formula	space group	system	functional	result	lab value
Ru2GeSb	#26	-	PET-OMAD-S (machine-learned potential)	GH 74.40 GPa; Young's modulus (Voigt–Reuss–Hill average) 193.0 GPa; Poisson's ratio (Hill) 0.297; polycrystalline P-wave velocity 5.056 km/s; polycrystalline transverse sound velocity 2.715 km/s; θD from the mean sound velocity 355.9 K	-
TiCr2	Fd-3m	+1.5% biaxial strain in the (001) plane	OFR2	DOS near EF (about ±0.2 eV) 0.534 states/eV per atom; total energy per atom referenced to zero strain 4.832 meV atom⁻¹; half-trace of the in-plane stress tensor (compression negative) 4.064 GPa	-
Sn2Au2CuAg3	#38	fixed Ag3CuNi2Sn2 cell	hybrid DFT (HSE06)	calculated electronic band gap 0.00 eV	-
CoPSe	#31	-	MACE-MPA-0 (machine-learned potential)	GH 82.40 GPa; Young's modulus (Voigt–Reuss–Hill average) 207.1 GPa; Poisson's ratio (Hill) 0.257; polycrystalline P-wave velocity 6.364 km/s; polycrystalline transverse sound velocity 3.641 km/s; θD from the mean sound velocity 488.0 K	-
CuNi	#187	fixed PdCu cell	DFT (r2SCAN)	Drude plasma energy ħω_p along the c axis 6.506 eV; ρ0λ averaged over transport directions 6.892 10⁻¹⁶ Ω m²; basal-plane ρλ 7.149 10⁻¹⁶ Ω m²; ρ0λ along c 6.428 10⁻¹⁶ Ω m²	-
AgSrAsO4	#63	-	r2SCAN+D3(BJ)	enthalpy of formation -1.84 eV per atom	-
antiperovskite PbSr3O	#221	-1% biaxial strain parallel to (110)	DFT (PBEsol)	softest optical mode frequency at q = 0 (negative if unstable) 68.44 cm⁻¹	-
GeSi3	P-4m2	at 1 GPa	DFT (r2SCAN)	softest optical mode frequency at q = 0 (negative if unstable) 127.0 cm⁻¹; Tr(κL)/3 at 300 K 89.73 W/(m K); basal-plane (⊥ c) lattice thermal conductivity at T = 300 K 95.34 W/(m K); isotopically pure lattice thermal conductivity κ_pure at 300 K, averaged over x, y and z 100.5 W/(m K)	Si0.75Ge0.25 (alloy, amorphous): thermal conductivity = 0.76 W/(m K) (298 K, cross-plane, sputtered film), thermal conductivity = 0.76 W/(m K) (film, differential 3-omega)
PdLa3Ba	#221	fixed BaSr3Pd cell	DFT (r2SCAN)	avg. NN distance rNN 3.332 Å; average distance from the La site to its 2 nearest neighbors 3.077 Å	-
ordered Sr0.5Ca0.5Ag	#38	-	DFT (PBEsol)	DOS near EF (about ±0.2 eV) 0.586 states/eV per atom; average electron speed at the Fermi level 5.372 10⁵ m/s; GH 15.56 GPa; Young's modulus (Voigt–Reuss–Hill average) 40.69 GPa; polarization-averaged intraband plasma energy 4.509 eV; ρ0λ averaged over transport directions 15.37 10⁻¹⁶ Ω m²	-
V2Mg2O7	#12	-	DFT (r2SCAN)	unit-cell parameter a 6.378 Å; lattice constant b 8.611 Å; c lattice constant 4.940 Å; mass per unit volume 3.290 g/cm^3; avg. NN distance rNN 1.773 Å; lattice angle β of the conventional cell 102.5 degrees	V2Mg2O7 (triclinic, P-1): density = 3.1 g/cm³ (observed density)
TaNb2Si2C5	P3m1	-	LDA (VWN)	DOS near EF (about ±0.2 eV) 0.341 states/eV per atom	-